Simulation summary

| crystal | symmetry | theory | energy of formation [eV/atom] | measured |
|---|---|---|---|---|
| SrIF | Pnma | DFT-r2SCAN | -3.10 | - |
| PbNaP | P6₃mc | DFT-r2SCAN | -0.34 | - |
| antiperovskite InLa₃O | - | DFT-r2SCAN | -1.59 | - |
| Nb₃HgS₆ | P-6m2 | DFT-r2SCAN | -1.06 | - |
| NaBeF3 | C2221 | r2SCAN+rVV10 | -3.32 | - |
| FeB-type HfSi | - | DFT-r2SCAN | -0.86 | formation enthalpy = -34 kcal/mol (298 K, listed as formation energy) |
| Mo3Re | Fm-3m | DFT-r2SCAN | 0.01 | - |
| UCuLi₂O₄ | I-4m2 | r2SCAN+U | -2.39 | - |
| NbTlO₃ | R3m | r2SCAN+rVV10 | -2.31 | - |
| Ta₆Ba₃Si₄O₂₆ | P-62m | DFT-r2SCAN | -3.23 | - |
| RaHI | P4/nmm | r2SCAN+rVV10 | -1.40 | - |
| Ga₂Li₃ | R-3m | r2SCAN+rVV10 | -0.35 | - |
| Na2Zn(OH)4 | P21/c | DFT-r2SCAN | -1.40 | - |
| RhZn₂CuO₄ | R-3m | DFT-r2SCAN | -1.20 | - |
| LiInGe2Se4 | C2/m | r2SCAN+rVV10 | -0.56 | - |
| LuTlLi₂O₄ | P2₁/m | DFT-r2SCAN | -2.22 | - |
| PtMg₂SrLi₂ | P-3m1 | DFT-r2SCAN | -0.41 | - |
| CuAu-ordered GaInP₂ | P-4m2 | r2SCAN+rVV10 | -0.41 | - |
| Al₂BeHgTe₅ | P1 | DFT-r2SCAN | -0.45 | - |
| Th2O2NCl | Pmmn | r2SCAN+rVV10 | -3.34 | - |
| ZnThPN | P4/nmm | DFT-r2SCAN | -1.32 | - |
| Hg8Sb3O4F15 | P1 | DFT-r2SCAN | -1.71 | - |
| Cs2PbVBr6 | Fm-3m | r2SCAN+U+rVV10 | -1.51 | - |
| Mg₂Ge | Pnma | DFT-r2SCAN | -0.26 | Mg2Ge (Fm-3m): formation enthalpy = -115 kJ/mol |